Computed values

With DFT-r2SCAN, we obtain for interstitial H at the Σ3 (111)[1-10] symmetric tilt grain boundary in diamond-cubic Si (charge +1, one solute atom per 1.16 nm²) (remark: not checked against measurements; no finite-size charge correction) a minimum segregation energy over all sites, relative to an interstitial site in bulk Si (negative if bound) of -0.08 eV.